DFT results

r2SCAN gives La2IrPt (P-3m1) a calculated E<sub>g</sub>^SOC of 0.00 eV.
r2SCAN gives tetragonal LaAgBiO (P4/nmm, no. 129) a calculated E<sub>g</sub>^SOC of 0.00 eV.